DFT results

Within r²SCAN molecular dynamics, the recoil ejection of Hf from the surface of (001)-oriented fluorinated monoclinic HfO₂ with 7.6 bridging F per nm² (kick along the outward normal to the Hf atom, which has 4 Hf-O and 2 Hf-F bonds to the surface and lies 1.13 Å below the highest atom, 1.06 nm² cell at 0 K, one trajectory after a recoil of 17.35 eV, the departing fragment being the kicked atoms with any ligands that hung on them, less any that have broken away) (remark: may be off, as the trajectory didn't conserve energy well) is found to have a greatest force pulling the departing fragment back of 6.60 eV/Å and a Δz of the departing fragment at the maximum restoring force of 2.46 Å.